First-principles data

formula	symmetry	functional	remark	result	experiment
SrNaPS₄	#11	HSE06 hybrid DFT	-	theoretical min. direct gap 3.49 eV; theoretical E_gap with SO coupling 3.45 eV	-
InHg₂CsCl₄	#1	HSE06 hybrid DFT	-	theoretical min. direct gap 3.03 eV; theoretical E_gap with SO coupling 2.77 eV; theoretical direct gap Eg,dir with spin-orbit coupling included 3.01 eV	-
AgLi₂RbBr₄	#121	HSE06 hybrid DFT	-	theoretical min. direct gap 4.44 eV; theoretical E_gap with SO coupling 4.36 eV	-
RbTlHg2F8	P2/m	r2SCAN meta-GGA	-	theoretical min. direct gap 2.88 eV; theoretical E_gap with SO coupling 2.27 eV	-
TaCaSbO₆	#163	HSE06 hybrid DFT	-	theoretical min. direct gap 4.95 eV; theoretical E_gap with SO coupling 4.88 eV; theoretical direct gap Eg,dir with spin-orbit coupling included 4.92 eV	-
NpMgTl₂S₄	#10	HSE06 hybrid DFT	-	theoretical min. direct gap 2.00 eV	-
Sr2ZnOsO6	I4/m	HSE06 hybrid DFT	-	theoretical min. direct gap 0.48 eV	-
EuAu₃(CN)₆·3H₂O	#193	HSE06 hybrid DFT	-	theoretical min. direct gap 0.22 eV	-
PuZnCsTe₃	#63	HSE06 hybrid DFT	-	theoretical min. direct gap 1.84 eV	-
C₁₀H₈Br₂CdN₂	#15	r²SCAN+rVV10	-	theoretical min. direct gap 2.79 eV	-
C₇H₃Li₂NO₄	#15	HSE06 hybrid DFT	-	theoretical min. direct gap 4.75 eV; theoretical E_gap with SO coupling 4.75 eV	-
VLiK₂Br₆	#12	HSE06 hybrid DFT	-	theoretical min. direct gap 2.76 eV	-
Sm₂O₂Te	#139	HSE06 hybrid DFT	4f levels left out	theoretical min. direct gap 2.97 eV; theoretical E_gap with SO coupling 2.01 eV; theoretical direct gap Eg,dir with spin-orbit coupling included 2.68 eV	-
SrMg₂P₂O₈	#147	HSE06 hybrid DFT	-	theoretical min. direct gap 6.69 eV; theoretical E_gap with SO coupling 6.69 eV	-
Sr₂SeS	#166	HSE06 hybrid DFT	-	theoretical min. direct gap 3.74 eV; theoretical E_gap with SO coupling 3.05 eV; theoretical direct gap Eg,dir with spin-orbit coupling included 3.66 eV	-
K3ScF6	P21/c	r2SCAN meta-GGA	-	theoretical min. direct gap 7.76 eV	-
W₂InK₃O₉	#164	HSE06 hybrid DFT	-	theoretical min. direct gap 3.77 eV; theoretical E_gap with SO coupling 3.53 eV; theoretical direct gap Eg,dir with spin-orbit coupling included 3.67 eV	-
Rb₄ClF₃	#65	HSE06 hybrid DFT	-	theoretical min. direct gap 6.68 eV; theoretical E_gap with SO coupling 6.66 eV	-
Cu₂EuLiF₈	#97	HSE06 hybrid DFT	-	theoretical min. direct gap 4.16 eV	-
Ag₂TeCl₆	#148	HSE06 hybrid DFT	-	theoretical min. direct gap 3.56 eV; theoretical E_gap with SO coupling 3.14 eV; theoretical direct gap Eg,dir with spin-orbit coupling included 3.30 eV	-
Cu₂Sr₃O₄Cl₂	#139	r2SCAN meta-GGA	-	theoretical min. direct gap 1.20 eV	-
Ni₂CoO₅B ludwigite	-	HSE06 hybrid DFT	-	theoretical min. direct gap 3.14 eV	-
AgCSO₃F₃ (AgOTf)	#148	HSE06 hybrid DFT	-	theoretical min. direct gap 5.45 eV; theoretical E_gap with SO coupling 4.70 eV	-
MnLi₂Br₄	#65	HSE06 hybrid DFT	-	theoretical min. direct gap 4.52 eV	-
MnNaAsO₄	#62	HSE06 hybrid DFT	-	theoretical min. direct gap 3.84 eV	-
Tl₅NaI₆	#12	r²SCAN+rVV10	-	theoretical min. direct gap 2.63 eV; theoretical E_gap with SO coupling 2.18 eV	-
VO(PO₄) (vanadium oxyphosphate)	#129	HSE06 hybrid DFT	-	theoretical min. direct gap 3.29 eV; theoretical E_gap with SO coupling 2.98 eV	-
C7H6ClNO5	P21	HSE06 hybrid DFT	-	theoretical min. direct gap 4.96 eV; theoretical E_gap with SO coupling 4.92 eV	-
C7H5IO	P21/c	r²SCAN+rVV10	-	theoretical min. direct gap 2.72 eV; theoretical E_gap with SO coupling 2.67 eV	-
LiTaO₃ (lithium metatantalate)	#198	HSE06 hybrid DFT	-	theoretical min. direct gap 5.31 eV; theoretical E_gap with SO coupling 5.10 eV; theoretical direct gap Eg,dir with spin-orbit coupling included 5.22 eV	LiTaO3 (R3c): smallest direct gap = 4.9 eV (298 K), band gap = 4.7 eV
CsAlW₂O₈ (cesium aluminum tungstate)	#164	HSE06 hybrid DFT	-	theoretical min. direct gap 6.30 eV; theoretical E_gap with SO coupling 6.28 eV; theoretical direct gap Eg,dir with spin-orbit coupling included 6.28 eV	-
PdSrP	#26	HSE06 hybrid DFT	-	theoretical min. direct gap 0.59 eV; theoretical E_gap with SO coupling 0.50 eV; theoretical direct gap Eg,dir with spin-orbit coupling included 0.53 eV	-